First-principles data

With r2SCAN+rVV10, we obtain for the reaction Mg(C5H5)2(g) → MgC5H5* + C5H5* (dissociative adsorption; MgC5H5 goes to the Ga atom and C5H5 to the As atom) at two top atoms that surface each other across a trough (bare Ga and bare As) on GaAs(110) clean surface (1.35 nm² supercell) a bond distance of the new Mg-Ga bond in the product state of 2.65 Å and a bond distance of the new C-As bond in the product state of 2.01 Å.